Within HSE06 ΔSCF on r2SCAN+rVV10 geometries, a surface Hf atom (bonded to 6 O, and to Cl of the adsorbate; 1.7 Å below the adsorbate-free surface's top heavy atom) beside reacted SiH3Cl (split into SiH3 (on Hf and O) and Cl (on Hf)) on hydroxylated monoclinic HfO2(-111), with 2.3 terminal OH and 2.3 bridging OH per nm² (coverage 0.76 per nm²) (remark: its lab check passed, but had no case like this; its calibration, in a metal, may not carry over; other products may be lower; less sure for a transition metal in a compound) is found to have a core-level Hf 4f7/2 binding energy (from the vacuum level of the adsorbate-free surface, calibrated to one measured line) of 21.41 eV.
A Zn atom (bonded to 5 O; to 4 O without the defect; 3.47 Å from the defect) at an O vacancy (charge 0; the missing O was bonded to 4 In; nearest metals In at 1.7 Å, In at 1.9 Å, In at 2.1 Å, In at 2.6 Å and Zn at 3.2 Å) in amorphous indium gallium zinc oxide with an atomic ratio of In:Ga:Zn = 5:1:3 was studied in r²SCAN (remark: not checked against measurements; a learned potential made the glass; it may ionize in a larger cell; with the core hole its sign may differ), where its initial-state Zn 1s binding-energy shift (relative to its element's mean in the defect-free film) equals 0.09 eV and its initial-state Zn 1s binding-energy shift (relative to the same atom without the defect) equals -0.16 eV.
An N atom (in C6H19HfN4; bonded to 2 H and N; accepting an H bond from N) of the adsorbed product of the step N-Hf(NEtMe)3* + N2H4 → N-Hf(NEtMe)2(NHNH2)* + HNEtMe (earlier: Hf(NEtMe)4 binds at N-H and loses NEtMe as HNEtMe) on NH₂- and NH-covered beta-phase Si₃N₄(0001) (6.0 and 6.0 per nm², respectively) (coverage 0.67 × 10¹⁴ cm⁻²) was studied in r2SCAN on r2SCAN+rVV10 geometries (remark: the product may have lower forms), where its Bader charge of N (ground state) equals -0.81 e, its Bader charge of N (with the core hole, counting its charge) equals -0.92 e and its adsorbate's gain of Bader electrons with the core hole (which overstates the charge transfer) equals 0.16.
Within LAK with a full core hole on r2SCAN geometries, an O atom (neighbours Zn at 1.91 Å (which has 4 O), Zn at 1.98 Å (4 O), In at 2.10 Å (4 O); 1.74 Å from the defect) at an O vacancy (charge +2; the missing O was bonded to 2 In and 2 Zn; nearest metals In at 2.2 Å, Zn at 2.2 Å, Zn at 2.2 Å, In at 2.3 Å and Zn at 3.6 Å) in amorphous indium gallium zinc oxide with an atomic ratio of In:Ga:Zn = 5:1:6 (remark: such values missed their lab check; a learned potential made the glass; includes a lasting rearrangement of the glass) is found to have a shift of the onset of the O K-edge absorption (relative to the same atom without the defect) of -0.25 eV and a shift of the centroid of the O K-edge absorption (relative to the same atom without the defect) of -0.42 eV.